Computed values

We ran DD-PBE0 + transition-state theory with r2SCAN prefactors on substitutional Cl at the O site in a-InGaZnO with In:Ga:Zn = 1:2:1 (averaged across sites) (remark: a learned potential made the glass; not checked against measurements; a lower hop is often missed; one hop doesn't show how mobile it is) and found that its log₁₀(k/s⁻¹) for the lowest-barrier Cl hop to another site, q = +1, 100 °C is -16.6, its log₁₀(k/s⁻¹) for the lowest-barrier Cl hop to another site, q = +1, 250 °C is -8.2 and its log₁₀(k/s⁻¹) for the lowest-barrier Cl hop to another site, q = +1, 400 °C is -3.6.
We ran LAK ΔSCF on r2SCAN geometries on a Ga atom (neighbours O at 1.81, 1.83 and 1.94 Å; H at 1.61 Å; nearest metal Ga at 3.05 Å; 1.61 Å from the defect) at an O vacancy holding two H (charge 0; as two H on metals; the missing O was bonded to 1 Ga and 2 Zn; nearest metals Ga at 1.8 Å, Zn at 2.0 Å, Zn at 2.1 Å, Zn at 2.8 Å and Zn at 3.7 Å) in amorphous oxide of Ga and Zn in the atomic ratio 1:1 (remark: not checked against measurements; a learned potential made the glass) and found that its ΔEB(Ga 2p) with respect to the pristine-film Ga average is 0.27 eV.
When Mg on Si's site next to interstitial C in 4H-SiC (space group P63mc) (in its lowest form at each charge) is calculated with HSE (remark: not checked against measurements), the charge-state -2 relaxation volume, Fermi level pinned to the valence band edge is 18.2 Å3, the relaxation volume at charge -2, Fermi level at the bottom of the conduction band is 17.4 Å3, the dE_f/dε_∥ ((001) biaxial strain, tension positive, charge state -2, EF = E_VBM) is -436 meV/%, the strain sensitivity of the defect formation energy under [100] uniaxial tensile stress, signed minimum over orientations (q = -2, Fermi level at VBM) is -286 meV/% and the upper limit over orientations of the formation energy vs. tensile strain slope, uniaxial stress along [100], charge -2, Fermi energy at the valence band edge is -116 meV/%.
When H2* on Ir(211) at an acac precoverage of 2.2 nm⁻² (1.82 nm² cell, acac: acetylacetonate) is calculated with optB88-vdW//rev-vdW-DF2 (remark: the same calculation in rev-vdW-DF2 missed its lab check on clean surfaces; it may split as it lands), the adsorption energy E_ads (negative = bound) is -0.13 eV.
We ran B3LYP-D4/C-PCM on the first transition state in the aqueous cleavage of the Si-C bond of Si(OH)3-CH2Si(OH)3 (a cluster model of SiC or SiCO) by F⁻ (3 further explicit waters, etchant at 1 mol/L, associative path; at this point: Si-F forms) and found that its Si-C bond distance (bond to the leaving group) is 1.869 angstrom, its imaginary frequency magnitude is 129 cm^-1, its silicon–fluorine separation along the forming bond is 2.124 angstrom and its angle of the bond being formed to the leaving-group bond is 85 degrees.
We ran DD-RSH-CAM on Cl on Te's site in trigonal Te (space group P3121) (remark: a charge may not be stable; this method missed its lab check) and found that its lowest stable defect charge state is -1 e.
When the reaction Zr(OiPr)2* + 2 F* → Zr vacancy + ZrF2(OiPr)2(g) at a top Zr atom (originally bonded to 6 F; already out on the surface, 6.4 Å from its lattice site) on fluorine-terminated m-ZrO2(-111) with a F surface density of 18.0 nm⁻² (rebuilt surface, 1.33 nm² simulation cell) is calculated with ωB97M-V//r2SCAN+rVV10 (remark: not checked against measurements; includes a rearrangement of the surface; the last uptake includes an O atom's return to its site; the surface has many rebuilt forms, and lower ones may exist; the surface is metastable, as it has a lower form), the energy required for desorption of the etch product is 3.43 eV.
When the reaction Br(g) → Br(surface) on Br-covered Si(111) at 5.2 Br atoms/nm², starting from the clean (2×2) reconstruction with adatoms and rest atoms (lateral cell area of 1.53 nm²) is calculated with r2SCAN+rVV10 (remark: this method missed its lab check on metals; a rebuilt layer, which a real surface needn't reach), the mean energy of reaction for building up this coverage from zero is -3.55 eV.
When a Cl atom (in Cl3Si; bonded to Si; one of 3 alike) of the adsorbed product of the step Si-H* + SiCl4 → Si-SiCl3* + HCl on Si0.5Ge0.5(100)-(2×1) with the dangling bond of every dimer atom saturated by one H (adsorbate coverage of 0.82 per nm²) is calculated with r2SCAN ΔSCF on r2SCAN+rVV10 geometries (remark: not checked against measurements; one random arrangement of the alloy; the product may have lower forms), the Cl 2p3/2 binding energy minus that of Cl bonded to Si in gaseous SiCl4 is -2.30 eV, the initial-state contribution to the Cl 2p3/2 core-level shift relative to Cl bonded to Si in gas-phase SiCl4 is -0.54 eV and the screening contribution to the Cl 2p3/2 binding energy shift with respect to Cl bound to Si in gaseous SiCl4 is -1.76 eV.
We ran PW6B95-D3(BJ)//ωB97X-D3(BJ) on an intermediate in the gas-phase ligand-exchange reaction WH2Cl4 + BH3 → WH3Cl3 + BH2Cl (2S+1 = 1, both reactant-side and product-side bonds present) (remark: not checked against measurements) and found that its H_rel (298 K, separated reactants as zero) is -122.8 kJ/mol.
We ran r2SCAN+rVV10 on the band of the C-C stretch of CH3 bonded to C (one mode per cell) at the reacting site before the step Et* → CH2=CH2* + H* (earlier: Et is adsorbed alone) on bare Ru(0001) (1.0 nm² cell) (remark: not checked against measurements) and found that its IIR per cell (E ⊥ surface) is 1.4 km/mol.
We ran harmonic transition-state theory on optB88-vdW//rev-vdW-DF2 on Si3H8(a) → SiH3SiH2SiH2(a) + H(a) on Si-terminated t-WSi2(112) predosed to a coverage of 18.5 W atoms/nm² (simulation cell of 1.24 nm² in the surface plane) (remark: the same calculation in rev-vdW-DF2 missed its lab check on clean surfaces' barriers; an adsorbate has partly split; an adsorbed state may be short-lived; the layer is metastable; no saddle, as the path falls straight to the products; may be too fast, as any rise to the separated fragments isn't counted; a reactant or product has no intact minimum; further bonds break past the saddle) and found that its base-10 logarithm of the per-site reverse rate constant in s⁻¹ at 300 °C and unit coverages is 10.9.